First-principles data

At the DD-PBE0 level, F on O's site in amorphous InGaZnO4 (mean over sites) (remark: a learned potential made the glass; not checked against measurements; some of the neutral vacancies are shallow in r2SCAN, and may ionise in a larger cell) shows a Fermi level, counted upwards from the conduction band minimum, at which the ion takes two electrons and parts into a neutral O vacancy and a distant ion (charge +1) of 0.18 eV.